Q: What does PBE give for Ta2VO6 (P-421m)?
A: The magnetic moment is 0.32 μB/atom.

Q: What does EAM (force field) give for TaNi3 (Fm-3m) (remark: without LO-TO splitting)?
A: The highest zone-center phonon is 254 cm-1.

Q: What does optB88-vdW give for Hf2ZrC3 (I4/mmm) (on the lattice of Hf2TiC3)?
A: The calculated band gap is 0.00 eV.

Task: estimate the PET-MAD-S 1.6 (machine-learned potential) result for TaNbMo3 (Cm).
Answer: shear modulus (Hill average) 79.45 GPa, Young's modulus (Hill average) 206.0 GPa, Poisson's ratio (Hill average) 0.296, longitudinal speed of sound in a polycrystal 4.943 km/s, transverse speed of sound in a polycrystal 2.659 km/s and elastic Debye temperature 346.4 K

Q: What does MS2 give for SrHg (Pm-3m) (remark: doubtful: it includes the strain energy of another functional's geometry)?
A: The formation energy is -0.55 eV/atom.

Q: What does r2SCAN give for ZnPtO3 (Cmcm)?
A: The longest distance from Zn to its first shell of neighbours is 2.033 Å.

Task: estimate the r2SCAN result for Cs2Ag2SiGeO6 (C2).
Answer: electron effective mass 0.43 m_e

Task: estimate the optB88-vdW result for Nb3WO8 (Cmmm) (at 6 GPa).
Answer: density of states within about 0.4 eV of the Fermi level 0.443 states/eV per atom